First-principles data

Calculations on Bi₂Sn₃PdSr₃ [P31m, No. 157] with DFT-r2SCAN yield a density of states within about 0.4 eV of the Fermi level of 0.451 states/eV per atom.
With DFT-PBEsol, we obtain for Al₄B₂N₂AsP₃ [P1, No. 1] a highest zone-centre vibration of the computed cell of 873.5 cm⁻¹ and an energy of mixing from Al2BNP2 and Al2BNAs2 in the Cm structure of -1.114 meV/atom.
Calculations on the (110) surface of La6Co2N [C2/m] (3.7 Å film) with PBEsol+DMFT yield a largest lasting moment of a d shell in the paramagnet of 0.053 μB, a largest instantaneous moment of a d shell of 1.405 μB and a mass enhancement of the quasiparticles of 1.024.
With DFT-r2SCAN, we obtain for Nb₃HfCN₂ [Imm2, No. 44] a volume of 12.5 Å³/atom.